DFT results

| compound | case | functional | remark | result |
|---|---|---|---|---|
| bare TiN(100) slab | reaction [C8H17O3P]H* + Ru(EtCp)2 → [C8H17O3P]Ru(EtCp)* + EtCpH (Ru(EtCp)2 = bis(ethylcyclopentadienyl)ruthenium) at a full inhibitor layer of octylphosphonic acid (bound by OctPO3H2 → PC8H18O3* + ½ H2; 5.0 per nm²), less one molecule per cell,, 1.78 nm² of surface per supercell | optB88-vdW//r²SCAN+rVV10 | not checked against measurements; a lower path may exist; from a constrained structure, not a true saddle | energy of the transition state with respect to the separated reactants 6.82 eV |
| amorphous HfO₂ with 6.7 OH/nm² | reaction [C5H7O2]* + Hf(MeCp)2Me2 → Me* + [C5H7O2]Hf(MeCp)2Me* (Hf(MeCp)2Me2 = dimethylbis(methylcyclopentadienyl)hafnium) at a full inhibitor layer of acetylacetone (enol) (bound by Hacac + OH* → C5H7O2* + H2O; 3.3 per nm²), less one molecule per cell,, 1.19 nm² of surface per supercell | optB88-vdW//r²SCAN+rVV10 | not checked against measurements; an unconfirmed saddle; one patch of a glass that a learned potential made | energy of the transition state with respect to the separated reactants 1.16 eV; reaction barrier from the adsorbed state 2.10 eV |
| amorphous SiO₂ with 4.1 OH/nm² | reaction O-H* + Ru(EtCp)2 → O-Ru(EtCp)* + EtCpH (Ru(EtCp)2 = bis(ethylcyclopentadienyl)ruthenium) at a full inhibitor layer of octylphosphonic acid (bound by OctPO3H2 + OH* → PC8H18O3* + H2O; 4.1 per nm²), less one molecule per cell,, 1.45 nm² periodic slab, gas held at 10 Pa | transition-state theory on optB88-vdW//r²SCAN+rVV10 | not checked against measurements; from a constrained structure, not a true saddle; one patch of a glass that a learned potential made; the reference layer relaxed to a lower form; the slab has a lower form; with estimated vibrations | log10[k(250 °C)/s⁻¹] for the adsorbed precursor state reacting -21.4 |
| Si(110), with one H on each top Si atom | reaction RuCp2 → Ru(C5H5)* + C5H5* (opening one of the surface's Si-Si bonds; RuCp2 = bis(cyclopentadienyl)ruthenium), 1.25 nm² cell, gas at 10 Pa | transition-state theory on optB88-vdW//r²SCAN+rVV10 | r2SCAN+rVV10 missed its lab check on sticking probabilities; from a constrained structure, not a true saddle; the product isn't quite the equation's; with estimated vibrations | log₁₀ of the net reaction rate per surface site (s⁻¹) at 150 °C, side reactions ignored -30.7; log₁₀ of the net reaction rate per surface site (s⁻¹) at 250 °C, side reactions ignored -24.6; log₁₀ of the net reaction rate per surface site (s⁻¹) at 350 °C, side reactions ignored -20.5; log₁₀ of the net reaction rate per surface site (s⁻¹) at 450 °C, side reactions ignored -17.5 |